compound & system & method & remark & average Born effective charge of Sm [e] & average Born effective charge of Zr [e] & average Born effective charge of O [e] \\
\hline
Sm-doped tetragonal (P42/nmc) ZrO$_2$ with Sm on 18.8% of cation sites and compensating vacancies on 4.69% of O sites & fully relaxed, single Zr$_{26}$Sm$_6$O$_{61}$ SQS & r2SCAN+rVV10 & the tetragonal cell is distorted, and is tetragonal only on average; the cell is held, and may deform if free; nearer to cubic than to tetragonal & 4.09 & 5.37 & -2.69 \\